compound; symmetry; case; method; remark; result
Zr3ThN4I4; I4mm, #107; -; SevenNet-l3i5+D3(BJ) (machine-learned potential); doubtful: the cell and its end members may not have kept one structure; enthalpy of mixing ΔH_mix from the P4/nmm end members ThNI and ZrNI -2.217 meV/atom
NaKCsI3; C2/m, #12; -; SOGGA; doubtful: it includes the strain energy of another functional's geometry; ΔEf -1.51 eV per atom
V2FePt5; Cmmm; -; GGA-PBEsol; doubtful; net spin moment 0.20 μ_B/atom
BaSbAsP; C2, #5; -; r²SCAN; -; ΔEf -0.73 eV per atom
Zn3SSeTe; Imm2, #44; (100) facet, 8.1 Å film; GGA-PBEsol; -; conduction band minimum below the vacuum level 3.75 eV
Cu2NiSr; R-3m, #166; (10-10) facet, 3.6 Å film; WC; -; work function φ 3.57 eV
SnBa2Te3; P-3m1, #164; -; TASK; -; "computed width of the largest electronic gap close to EF 2.208 eV; computed gap between the highest occupied and lowest unoccupied levels 2.208 eV"
Sn6CuAu7Pd2; Pm, #6; Ag_{Au} center (site 5 of 7), 14.3% Ag; r²SCAN; doubtful: the cells may differ in a second way, such as a distortion that only some of them made, so their differences needn't come from the stated change; "length of lattice vector a 7.745 Å; lattice parameter b 4.425 Å; lattice parameter c 9.968 Å; avg. dopant–NN distance (10 neighbors) 2.952 Å; ΔV_atom/V_atom 2.271 %"